{"formula": "a-InGaZnO4", "case": "O atom (bonded to 3 In; to 3 In and 1 Zn without the defect; 3.64 Å from the defect) at an O vacancy (charge +2; the missing O was bonded to 2 In and 1 Zn; nearest metals In at 2.0 Å, In at 2.1 Å, Zn at 2.8 Å, Zn at 3.5 Å and Ga at 3.6 Å)", "xc": "HSE06 on r2SCAN geometries", "remark": "such values missed their lab check; a learned potential made the glass; includes a lasting rearrangement of the glass", "¹⁷O C_Q [MHz]": 2.47}
{"formula": "SiO2/Si(001) stack", "case": "O vacancy (charge 0; 3.1 Å into the amorphous SiO2 from the interface; nearest its centre are Si at 1.4 Å, Si at 1.4 Å and O at 2.3 Å) in a stack", "xc": "PBEsol on HSE06 geometries", "remark": "atoms' shifts narrowly missed their lab check; one small model of the interface", "initial-state O 1s binding energy shift due to the defect, for a single atom 2.7 Å from the defect centre [eV]": -0.10, "initial-state Si 2p binding energy shift due to the defect, for a single atom 3.3 Å from the defect centre [eV]": -0.12, "initial-state O 1s binding energy shift due to the defect, for a single atom 3.4 Å from the defect centre [eV]": -0.01, "mean initial-state Si 2p core-electron binding energy shift (ΔCEBE) induced by the defect on 2 atoms lying 3.7 Å from its centre, the lower in value of 2 classes at that radius [eV]": 0.05, "change in Si 2p binding energy on introducing the defect (initial-state model, single atom, higher in value of 2 kinds of site 3.7 Å from the defect centre) [eV]": 0.09, "initial-state O 1s binding energy shift due to the defect, for a single atom 3.9 Å from the defect centre [eV]": -0.06}
{"formula": "elementary step CHNH* + * → CNH* + H* on Cu(111)", "xc": "harmonic transition-state theory on rev-vdW-DF2", "remark": "this method missed its lab check on barriers", "log10 k_fwd (s⁻¹) at 200 °C": 5.3, "log10 k_fwd (s⁻¹) at 300 °C": 6.8, "log10 k_fwd (s⁻¹) at 400 °C": 7.9, "common logarithm of the rate constant of the back reaction in s⁻¹ per site, at 300 °C and unit coverages": 5.7}
{"formula": "calcium fluoride", "sg": "#225", "case": "point defect Cr_Ca", "xc": "r²SCAN", "remark": "this charge state isn't settled", "minimum Cr–F interatomic distance in charge state 0 [Å]": 2.09, "distance of the Cr atom from the lattice site, charge 0 [Å]": 0.00, "minimum Cr–F interatomic distance in charge state -3 [Å]": 2.51, "distance of the Cr atom from the lattice site, charge -3 [Å]": 0.75}
{"formula": "Se-substitutional As in freestanding ML 1T-PtSe2", "xc": "r2SCAN+rVV10", "remark": "such values missed their lab check", "(0/1+) defect level above the top of the valence band [eV]": -0.11, "(0/1+) defect level below the bottom of the conduction band [eV]": 1.69, "vacuum-referenced (+1/0) charge transition level [eV]": -6.06, "(1-/0) defect level above the top of the valence band [eV]": 0.82, "(1-/0) defect level below the bottom of the conduction band [eV]": 0.75, "vacuum-referenced (0/-1) charge transition level [eV]": -5.13}
{"formula": "bare (0001)-oriented β-Si3N4 surface", "case": "S atom (in C2H5S; bonded to C, and to N and Si of the surface) of reacted EtSH (split into C2H5S (on N and Si) and H (on Si)), surface concentration Γ = 0.67 nm⁻²", "xc": "r2SCAN on r2SCAN+rVV10 geometries", "remark": "the surface is metastable, as it has a lower form; other products may be lower", "ground-state q_Bader(S) [e]": 0.27, "S Bader charge (core-hole state, incl. hole charge) [e]": 0.15, "increase in the adsorbate's Bader electron population with the core hole (an overestimate of the charge transfer)": 0.76}
{"formula": "loss of one N(CH3)2 ligand from Al(N(CH3)2)2(Cp)* to give Al(N(CH3)2)(Cp)* and N(CH3)2* on the Al/Sc termination of Al3Sc(111)", "xc": "harmonic transition-state theory on RPBE//rev-vdW-DF2", "log10 k_fwd (s⁻¹) at 200 °C": 7.4, "log10 k_fwd (s⁻¹) at 300 °C": 8.5, "log10 k_fwd (s⁻¹) at 400 °C": 9.2, "common logarithm of the rate constant of the back reaction in s⁻¹ per site, at 300 °C and unit coverages": 4.0, "log10 γ at 300 °C, γ = reaction probability per gas-surface collision": -11.2}
{"formula": "3R-MoS2", "sg": "R3m", "case": "Cr on Mo's site", "xc": "HSE", "remark": "this method missed its lab check on levels", "zero-phonon line for hole capture in charge state -1 [eV]": 0.76, "reorganisation energy λ for hole capture by a centre of charge -1 [eV]": 0.14, "avg. phonon energy (h⁺ capture at q = -1) [meV]": 27, "lower limit of the Huang-Rhys parameter for hole capture at q = -1": 5.3, "classical activation energy for non-radiative capture of a hole by the defect with charge -1 [eV]": 0.66, "emission maximum assuming radiative hole capture by a center of charge -1 [eV]": 0.61}
{"formula": "an isolated pair of neutral Ga and Cs atoms", "case": "lowest electronic state found, head-on collision, by centre-of-mass energy", "xc": "scalar-relativistic r2SCAN", "remark": "not checked against measurements", "apsis of the collision at 1000 eV [Å]": 0.658, "apsis of the collision at 3000 eV [Å]": 0.4664}
{"formula": "V_O near the a-SiO2/a-InGaZnO4 interface", "case": "0.3 Å into the amorphous SiO2 from interface 1, total charge 0, reaction: the O vacancy + H2 → 2 H on its cations", "xc": "r2SCAN+rVV10", "remark": "one path at one site in one model; may include a change elsewhere in the stack; not checked against measurements", "energy change from the isolated neutral site and gaseous H2 to the initial state [eV]": 0.25, "saddle-point energy relative to the neutral site and H2 at infinite separation [eV]": 1.58, "final-state energy relative to the isolated neutral site and gas-phase H2 [eV]": -0.63}
{"formula": "gas-phase dissociation GaMe2(NH3) → GaMe2 + NH3", "xc": "ωB97M-V//ωB97X-D3(BJ)", "remark": "not checked against measurements", "D_0 [eV]": 0.53}
{"formula": "low-cristobalite SiO2(101) with 4.9 single silanol groups per square nanometre", "case": "reaction O-Hf(NEtMe)3* → O-Hf(NEtMe)(NMeCHMe)* + HNEtMe (hydrogen transfer between ligands; following O-H* + Hf(NEtMe)4 → O-Hf(NEtMe)3* + HNEtMe; the grafted Hf is bonded to one O and one OH of the surface), lateral cell area of 1.63 nm²", "xc": "r2SCAN+rVV10", "zero-point energy correction to the activation energy [eV]": -0.13}
{"formula": "TMSCl adsorbed on the clean Rh(111) surface", "case": "non-dissociative adsorption, θ = 1.01 nm⁻²", "xc": "rev-vdW-DF2", "remark": "at best metastable, as a reacted form is lower in r2SCAN+rVV10", "length of the shortest adsorbate-to-surface Cl-Rh bond [Å]": 2.52}
{"formula": "the reactant complex of the gas-phase reaction Hf(CH3)2Cp2 + Si(OH)(OSiH3)3 → Hf(CH3)Cp2(OH) + Si(CH3)(OSiH3)3", "case": "singlet; second reactant: a molecular model of a lone silanol; surface modeled: silica", "xc": "ωB97X-D3(BJ)", "S − ΣS(free reactants) at 298 K, 1 bar [J/(mol K)]": -195.8, "Hirshfeld fragment charge (first reactant) [e]": 0.05}
{"formula": "α-arsenic telluride", "sg": "#12", "case": "point defect Mo_i", "xc": "DD-RSH-CAM", "remark": "this charge state isn't settled", "minimum Mo–As interatomic distance in charge state +4 [Å]": 2.59, "minimum Mo–As interatomic distance in charge state +3 [Å]": 2.53, "minimum Mo–As interatomic distance in charge state +1 [Å]": 2.56, "minimum Mo–As interatomic distance in charge state 0 [Å]": 2.57}
{"formula": "the gas-phase abstraction WH2Cp2 + Cl → WHCp2 + HCl", "xc": "ωB97M-V//ωB97X-D3(BJ)", "Eckart tunnelling factor κ at 100 °C for the highest TS": 1, "Eckart tunnelling factor κ at 200 °C for the highest TS": 1, "Eckart tunnelling factor κ at 300 °C for the highest TS": 1, "Eckart tunnelling factor κ at 400 °C for the highest TS": 1}